Computed values

- Cd3GeI8 (space group R-3m, no. 166): TPSS (remark: doubtful: it includes the strain energy of another functional's geometry) ΔHf -0.60 eV atom⁻¹
- TiRh2Ge2 (space group I4/mmm, no. 139): HSE06 ΔHf -0.59 eV atom⁻¹